DFT results

free-standing (110) slab of monoclinic (P21/c) ZrO₂ with 8 cation layers, 1 O replaced by NH on each surface per 39 Å² cell
functional: r2SCAN+rVV10
remark: not checked against measurements
average bond length d_avg in cation layer 1 from the surface (mean of both sides of the slab): 2.091 angstrom
average bond length d_avg in cation layer 2 from the surface (mean of both sides of the slab): 2.143 angstrom
average bond length d_avg in cation layer 3 from the surface (mean of both sides of the slab): 2.136 angstrom
average bond length d_avg in cation layer 4 from the surface (mean of both sides of the slab): 2.139 angstrom

free-standing Hf₀.₅Zr₀.₅O₂ slab (parent phase: polar orthorhombic Pca21, orientation: (010), cation layers: 6), polarization along the c axis, alternating Hf/Zr layers, coverage of 2 H₂O per 27 Å² on each surface
functional: r2SCAN+rVV10
remark: not checked against measurements
average bond length d_avg in cation layer 1 from the surface (mean of both sides of the slab): 2.132 angstrom
average bond length d_avg in cation layer 2 from the surface (mean of both sides of the slab): 2.140 angstrom
average bond length d_avg in cation layer 3 from the surface (mean of both sides of the slab): 2.140 angstrom

freestanding rutile-type TiO₂ (P42/mnm) nanosheet with (110) faces and a thickness of 4 cation layers, relaxed in-plane lattice parameters, as-cut surface areas, clean surfaces
functional: r2SCAN+rVV10
remark: not checked against measurements
average bond length d_avg in cation layer 1 from the surface (mean of both sides of the slab): 1.911 angstrom
average bond length d_avg in cation layer 2 from the surface (mean of both sides of the slab): 1.932 angstrom

a free-standing (10-10) film of 7 cation layers cut from α (corundum, R-3c) Ga2O3, indexed on a 5.0 × 5.0 × 13.4 Å cell, bare
functional: r2SCAN+rVV10
remark: not checked against measurements
average bond length d_avg in cation layer 1 from the surface (mean of both sides of the slab): 1.876 angstrom
average bond length d_avg in cation layer 2 from the surface (mean of both sides of the slab): 1.972 angstrom
average bond length d_avg in cation layer 3 from the surface (mean of both sides of the slab): 1.973 angstrom
average bond length d_avg in cation layer 4 from the surface (mean of both sides of the slab): 1.972 angstrom

free-standing (110) slab of monoclinic (P21/c) HfO₂ with 8 cation layers, 3 O replaced by NH on each surface per 38 Å² cell
functional: r2SCAN+rVV10
remark: not checked against measurements
average bond length d_avg in cation layer 1 from the surface (mean of both sides of the slab): 2.085 angstrom
average bond length d_avg in cation layer 2 from the surface (mean of both sides of the slab): 2.153 angstrom
average bond length d_avg in cation layer 3 from the surface (mean of both sides of the slab): 2.130 angstrom
average bond length d_avg in cation layer 4 from the surface (mean of both sides of the slab): 2.126 angstrom